Simulation summary

compound; space group; case; theory; remark; lowest q = 0 optical phonon frequency ν_opt (minus sign if imaginary) [cm-1]
Ca2Co2Cu; Immm, No. 71; -; PBEsol; -; 113.3
Co3Ni5; I-4m2; -; PBEsol; -; 164.1
Au2CaSn7; I4/mmm, No. 139; -; PBEsol; -; 15.15
Al2FeTa6; P-62m, No. 189; -; MACE-MPA-0 (machine-learned potential); -; 78.37
CdPb2Sn3Te5Se; Cm; -; PET-MAD-S 1.6 (machine-learned potential); -; 28.23
BaCu2S2; I4/mmm; -0.75% uniaxial strain along [110]; r²SCAN; doubtful: the differences between the cells may be largely numerical noise or rounding; 71.94
C20H8Cl4N2; P21/c, No. 14; at 3 gigapascals; rVV10; -; 34.57
C7H13Cl2N; P212121, No. 19; -; HSE06+D3(BJ); -; 26.92